RPBE//rev-vdW-DF2 gives the reaction Si3H8* → SiH3SiH2SiH2* + H* on Si-terminated PtSi(011) (axes b < a < c) precovered with 3.8 CH3 per nm² (surface cell area 1.58 nm²) a reverse activation barrier from the separately adsorbed products of 1.95 eV and an energy of the transition state less that on the clean surface, both relative to the gas of 0.33 eV.